Computed values

| compound | symmetry | case | method | remark | result |
|---|---|---|---|---|---|
| Ru$_{2}$Co$_{3}$Ni$_{2}$ | R3m, No. 160 | - | PET-OMat-S (machine-learned potential) | - | atomic volume 11.9 Å³ per atom |
| ZrRhAg$_{2}$(100) | I4/mmm, No. 139 | 7.6 Å film | PBEsol | - | electron work function 4.32 eV |
| Mn$_{2}$Ru$_{2}$Rh$_{2}$SiGe | P$\bar{4}$m2, No. 115 | - | PET-OMat-S (machine-learned potential) | - | atomic volume 13.5 Å³ per atom |
| Mg2Si | P-62m | (10-10) surface, 18.2 Å film | PBEsol | - | surface formation energy 0.96 J/m^2 |
| AcCd$_{2}$BiO$_{6}$ | R3, No. 146 | - | RS-DDH | doubtful | calculated largest gap near E$_{F}$ 2.584 eV |
| CaIrGaSn(010) | Cmc2$_{1}$, No. 36 | 10.5 Å film | r2SCAN | doubtful | DOS near E$_{F}$ (about ±0.2 eV) 0.478 states/eV per atom |
| ScHf$_{4}$Zn$_{5}$(110) | P4/mmm, No. 123 | 4.6 Å film | PET-OMat-S (machine-learned potential) | - | surface formation energy 1.52 J/m^2 |
| AuIn$_{2}$SnBi(11$\bar{2}$0) | P3m1, No. 156 | 9.0 Å film | LDA | - | electron work function 4.24 eV |
| ordered MgS$_{0.75}$Te$_{0.25}$ | P$\bar{4}$m2, No. 115 | - | PET-MAD-S 1.6+D3(BJ) (machine-learned potential) | - | atomic volume 24.7 Å³ per atom |
| InBi$_{2}$Se$_{4}$ | R$\bar{3}$m, No. 166 | - | rVV10 | - | atomic volume 29.1 Å³ per atom |
| Au4Ga3Sn3 | P3m1 | Cd substituting for Ga (site 1 of 3), 16.7% Cd | PBEsol | - | DOS near E$_{F}$ (about ±0.4 eV) 0.350 states/eV per atom |
| Mn$_{2}$Hg$_{5}$ | P4/mbm, No. 127 | - | PBEsol | - | calculated energy band gap 0.00 eV |
| TiMo2NbC4 | C2/m | (010) surface, 6.1 Å film | PBEsol | - | DOS near E$_{F}$ (about ±0.2 eV) 0.628 states/eV per atom |
| MgB | R-3m | (11-20) surface, 9.4 Å film | LDA | doubtful: it includes the strain energy of another functional's geometry | surface formation energy 1.77 J/m^2 |
| Ti$_{2}$Sn | I4/mmm, No. 139 | neutral point defect O$_{i}$, 27-atom cell | r2SCAN | - | largest displacement of a host atom 0.142 Å |
| Y3Fe2B2N3 | I4/mmm | - | SCAN+rVV10 | - | DOS near E$_{F}$ (about ±0.4 eV) 0.253 states/eV per atom; spin polarization near the Fermi level -2.59 %; maximum local spin moment 1.950 μB |